DFT results

Calculations on a surface Si atom (bonded to 3 Si, and to N of the adsorbate; 0.4 Å below the adsorbate-free surface's top heavy atom) beside intact adsorbed HNMe2 on bare Si(100), with buckled dimers (p(2×2)) (coverage 0.85 per nm²) with HSE06 ΔSCF on r²SCAN+rVV10 geometries yield a core-level Si 2p3/2 binding energy (from the vacuum level of the adsorbate-free surface, calibrated to one measured line) of 105.04 eV and a core-level Si 2p3/2 binding-energy shift (relative to the substrate's own line) of 0.74 eV.